At the WC level, marcasite-type OsP2 (remark: doubtful) shows a hole mass (harmonic mean over directions) of 0.951 m_e.

At the GGA-PBE level, GeSi5 [P3m1] (+1% biaxial strain in the (0001) plane) shows a hole mass (harmonic mean over directions) of 0.211 m_e, an energy relative to the unstrained cell of 2.686 meV/atom and a mean in-plane stress, positive in tension of 2.031 GPa.

At the GFN1-xTB (tight binding) level, SnSi5C6 [No. 156] shows a hole mass (harmonic mean over directions) of 1.193 m_e, a shear modulus (Hill average) of 123.8 GPa, a Young's modulus (Hill average) of 308.0 GPa, an elastic constant C11 of 396.1 GPa and an elastic constant C12 of 127.4 GPa.

According to GGA-PBEsol, Ge3Sn3N8 [No. 166] (under biaxial strain of -2% in the (11-20) plane) has a hole mass (harmonic mean over directions) of 0.683 m_e, an energy relative to the unstrained cell of 13.77 meV/atom and a mean in-plane stress, positive in tension of -9.479 GPa.

According to GGA-PBE, Ga5AlP6 [No. 156] (uniaxial strain ∥ [1-100]: -1%) has a hole mass (harmonic mean over directions) of 0.270 m_e, an energy relative to the unstrained cell of 0.909 meV/atom and a uniaxial stress, positive in tension of -1.312 GPa.

According to GGA-PBEsol, clinoenstatite-type MgGeO3 has a hole mass (harmonic mean over directions) of 2.027 m_e.

At the GGA-PBEsol level, SnZnO2 [P4/nmm] shows a hole mass (harmonic mean over directions) of 0.652 m_e.

According to GLLB-SC, GaAl3O6 [No. 8] has a hole mass (harmonic mean over directions) of 3.902 m_e.

At the r2SCAN+SOC level, Na3VO4 [No. 121] (remark: doubtful) shows a hole mass (harmonic mean over directions) of 6.660 m_e.

According to GGA-PBEsol, KNaBi2Hf4O12 [No. 25] (under biaxial strain of +1% in the (100) plane) has a hole mass (harmonic mean over directions) of 1.797 m_e and a mean in-plane stress, positive in tension of 2.533 GPa.

According to BLYP, SnSi3O8 [No. 156] (cell parameters taken from GeSi3O8) has a hole mass (harmonic mean over directions) of 2.198 m_e.

At the r²SCAN level, LaTeCl [P4/nmm] (remark: doubtful: two programs disagree under PBEsol) shows a hole mass (harmonic mean over directions) of 0.785 m_e.

At the GGA-PBEsol level, NaNbO3 [No. 160] (remark: doubtful) shows a hole mass (harmonic mean over directions) of 1.655 m_e.

At the GGA-PBEsol level, CsLiMn3O6 [No. 5] (remark: doubtful) shows a hole mass (harmonic mean over directions) of 5.958 m_e.

At the GGA-PBEsol level, NaLiNb2O6 [No. 146] shows a hole mass (harmonic mean over directions) of 2.651 m_e.

According to optB88-vdW, Ta2O5 [Pmm2] (+1.5% shear strain between [001] and [100]) has a hole mass (harmonic mean over directions) of 1.813 m_e, an energy relative to the unstrained cell of 0.601 meV/atom and a shear stress of 1.027 GPa.

According to LDA, Sr2BiNbO6 [No. 87] (7.5 GPa) has a hole mass (harmonic mean over directions) of 0.419 m_e.

At the GGA-PBE level, GaSc2In2N5 [No. 160] (remark: doubtful) shows a hole mass (harmonic mean over directions) of 0.462 m_e.

At the r2SCAN+D3(BJ) level, InGa5Al2S8 [P3m1] shows a hole mass (harmonic mean over directions) of 0.674 m_e.

According to PBE+D3(BJ), Ga4Te2SeS [No. 156] (remark: doubtful: the gap is so narrow that the bands may be inverted) has a hole mass (harmonic mean over directions) of 0.254 m_e.

According to GGA-PBEsol, Hf2ZrS6 [No. 12] (under biaxial strain of +1% in the (001) plane) has a hole mass (harmonic mean over directions) of 0.637 m_e.

At the SCAN level, GaAlAsSb [No. 156] (+2% biaxial strain in (0001), no Poisson relaxation) shows a hole mass (harmonic mean over directions) of 0.137 m_e.

At the r2SCAN+rVV10 level, AlB3N4 [No. 12] (under biaxial strain of -1% in the (001) plane) (remark: doubtful: the cell may not be fully relaxed) shows a hole mass (harmonic mean over directions) of 1.386 m_e and an energy relative to the unstrained cell of 3.871 meV/atom.

At the GGA-PBEsol level, GeHf3O8 [No. 149] (remark: doubtful) shows a hole mass (harmonic mean over directions) of 2.968 m_e.